First-principles data

Ge (germanium), As–vacancy pair (E center) (AsGe–VGe), net magnetization 0 μB (q = -1), 1 μB (q = -2) by DD-r²SCAN (remark: the spin is unsure; depends on the cell's size) → offset ΔQ of the potential energy curve minima for charge states -1 and -2 1.50 amu^½ Å, largest shift in atomic position between the relaxed -1 and -2 charge states 0.06 Å
amorphous InGaZnO_x (In/Ga/Zn molar ratio 1/1/2), Zn atom (bonded to 4 O; 2.99 Å from the defect) at interstitial H (charge +1; as a hydroxyl; nearest metals Ga at 2.5 Å, In at 2.6 Å, In at 2.7 Å, Ga at 2.9 Å and Zn at 3.0 Å) by LAK on r²SCAN geometries (remark: such values missed their lab check; a learned potential made the glass) → ⁶⁷Zn quadrupolar coupling constant C_Q -11.3 MHz
amorphous In-Ga-Zn oxide (In:Ga:Zn = 1:2:1), O atom (bonded to 3 Ga; 2.73 Å from the defect) at an O vacancy holding two H (charge +2; as one H on metal and a hydroxyl; the missing O was bonded to 2 Ga and 1 Zn; nearest metals Ga at 1.6 Å, Zn at 2.7 Å, Ga at 2.8 Å, Ga at 2.8 Å and Ga at 3.1 Å) by HSE06 on r²SCAN geometries (remark: such values missed their lab check; a learned potential made the glass) → C_Q(¹⁷O) 6.04 MHz
Ir(100) with adsorbed CHCHCCH by RPBE//rev-vdW-DF2 (remark: the same calculation in rev-vdW-DF2 missed its lab check) → formation energy (reference species: CH₄(g), H₂(g)) 4.22 eV